{"formula": "Ba2Bi2O5", "sg": "P21/c", "xc": "HSE06", "total magnetic moment per atom [μB/atom]": 0.00}
{"formula": "Th2CN", "sg": "R-3m", "xc": "LDA", "total magnetic moment per atom [μB/atom]": 0.00}
{"formula": "Zr7Ba2O16", "sg": "R-3", "xc": "r2SCAN", "total magnetic moment per atom [μB/atom]": 0.00}
{"formula": "ScCuBaTe3", "sg": "Cmcm", "xc": "r2SCAN+rVV10", "total magnetic moment per atom [μB/atom]": 0.00}